Calculated properties

ordered Si0.5Ge0.5 (space group I213, No. 199) | WC | near-Fermi-level density of states (DOS, window half-width ≈ 0.4 eV) 0.188 states/eV per atom
CoYSi (space group P4/nmm, No. 129) | DFT-PBEsol | near-Fermi-level density of states (DOS, window half-width ≈ 0.4 eV) 0.861 states/eV per atom | near-EF spin polarization 3.78 % | highest spin moment of any atom 0.047 μ_B
TaRu3Zn2 (space group P4/mmm) | DFT-HSE06 | near-Fermi-level density of states (DOS, window half-width ≈ 0.4 eV) 0.487 states/eV per atom | highest phonon frequency at q = 0 for the cell used in the calculation 248.7 cm^-1
GaAlLaCaSi2 (space group C2/m, No. 12) | DFT-HSE06 | near-Fermi-level density of states (DOS, window half-width ≈ 0.4 eV) 0.340 states/eV per atom | alloy formation enthalpy from the P-3m1 parent compounds CaLaAl2Si2 and CaLaGa2Si2 1.426 meV/atom
Ni3CoRhNb (space group R3m, No. 160) | DFT-PBEsol (remark: not the ground state) | near-Fermi-level density of states (DOS, window half-width ≈ 0.4 eV) 1.325 states/eV per atom | near-EF spin polarization -25.90 % | GH 121.8 GPa | polycrystalline Young's modulus (Hill) 312.6 GPa | highest phonon frequency at q = 0 for the cell used in the calculation 422.0 cm^-1 | highest spin moment of any atom 0.920 μ_B
Fe6BSi2 (space group P-62m, No. 189) | r2SCAN-L | near-Fermi-level density of states (DOS, window half-width ≈ 0.4 eV) 0.538 states/eV per atom | near-EF spin polarization -42.89 % | highest spin moment of any atom 2.294 μ_B
fluorite-type CoSi2 | LAK (remark: doubtful) | near-Fermi-level density of states (DOS, window half-width ≈ 0.4 eV) 0.296 states/eV per atom
Pd3O8 (space group R-3, No. 148) | LAK | near-Fermi-level density of states (DOS, window half-width ≈ 0.4 eV) 0.442 states/eV per atom
CuAuZrHf (space group Cmm2, No. 35) | DFT-HSE06 | near-Fermi-level density of states (DOS, window half-width ≈ 0.4 eV) 0.431 states/eV per atom
Ir3NiLa4 (space group Pm, No. 6) | DFT-r2SCAN | near-Fermi-level density of states (DOS, window half-width ≈ 0.4 eV) 0.846 states/eV per atom | highest phonon frequency at q = 0 for the cell used in the calculation 266.4 cm^-1 | alloy formation enthalpy from the R-3m parent compounds LaIr and LaNi -27.91 meV/atom
BiGa2SbS8 (space group Cmmm, No. 65) | TASK | near-Fermi-level density of states (DOS, window half-width ≈ 0.4 eV) 0.368 states/eV per atom
HfTe2 (space group C2/m, No. 12) | HSE06+D3(BJ) | near-Fermi-level density of states (DOS, window half-width ≈ 0.4 eV) 0.132 states/eV per atom